Calculated properties

When Cu_Mg in Zr2MgN3 in Pnma, #62 (substitution level 1/8) is calculated with r2SCAN+rVV10 (remark: doubtful: it includes the strain energy of another functional's geometry), the energy of substitution is 3.07 eV.
When neutral Y_Al (12-fold site) in Al8Mn4Y in I4/mmm, #139 (relative to the pure elements, supercell of 26 atoms) is calculated with PET-OMat-S (machine-learned potential), the defect formation enthalpy ΔHf is 2.49 eV.
When InCu6Au in P-6m2, #187 is calculated with SCAN+rVV10, the mean density of states in a window of roughly ±0.4 eV centred on EF is 0.264 states/eV per atom.
We ran HSEsol on CaRb2Cl2I2 in I4/mmm, #139 and found that its CBM effective mass is 0.34 mₑ.